At the r²SCAN+rVV10 level, iron-site cobalt (next to 8 Fe) in Fe3Ir [Fm-3m] (1 of 24 replaced) shows a density of states N(E) averaged over approximately EF ± 0.4 eV of 0.397 states/eV per atom, a degree of spin polarisation around EF of -24.50 %, a net spin magnetic moment per cell of 76.01 μ_B and a maximum local spin moment of 3.110 μ_B.
According to DFT (r2SCAN), RbAg2PS2Se2 [C2] has a unit-cell parameter a of 10.72 Å, a b lattice parameter of 6.689 Å and a c-axis lattice parameter of 7.174 Å.
At the HISS level, boron-site gallium in VW2B2 [P4/mbm] (1 of 12 replaced) shows a density of states N(E) averaged over approximately EF ± 0.4 eV of 0.291 states/eV per atom.
At the DFT-PBEsol level, strontium-site indium (6-fold site) in tristrontium silicate [P4/ncc] (1 of 12 replaced) shows a substitutional energy of 4.49 eV.
According to DFT (LDA), HfMoSi4 (110) [P4/mmm] (9.1 Å thick film) has a density of states N(E) averaged over approximately EF ± 0.2 eV of 0.563 states/eV per atom.
According to DFT-PBEsol, tellurium-site antimony (site 1 of 2) in ScInTe2 [R3m] (1 of 14 replaced) has a substitutional energy of 1.08 eV.
According to SOGGA11-X, Nb substituting for Ti in K2TiBr4I2 [C2/m] (1 in 4) has a computed energy of the lowest unoccupied state relative to the highest occupied state of 3.623 eV, a net spin magnetic moment per cell of 1 μ_B and a maximum local spin moment of 0.795 μ_B.
According to OFR2, tin-site bismuth in Ba2Ir2SnSi [P4mm] (1 of 4 replaced) (remark: doubtful: it includes the strain energy of another functional's geometry) has a substitutional energy of 0.35 eV.